At the r²SCAN+rVV10 with HSE06 band edges level, fluorine incorporated on the sulfur sublattice (F_S) in rhombohedral WS2 (3a (0, 0, 0.42), allowed μ_i giving the lowest defect ΔH_f) shows a formation energy with Fermi level at valence band top (charge +1) of 1.03 eV, a formation energy with Fermi level at valence band top (charge 0) of 1.82 eV, a formation energy with Fermi level at valence band top (charge -1) of 3.07 eV, a formation energy with Fermi level at valence band top (charge -2) of 5.00 eV and a formation energy with Fermi level at valence band top (charge -3) of 7.08 eV.